DFT results

trigonal SrBe₂P₂ (#164) | PET-OMat-S (machine-learned potential) | wavenumber of the lowest-lying optical phonon at the Brillouin zone centre (negative if imaginary) 134.9 cm⁻¹
orthorhombic Ca₂Cd₂SiGe (#74) | hybrid DFT (HSE06) | formation enthalpy -0.40 eV atom⁻¹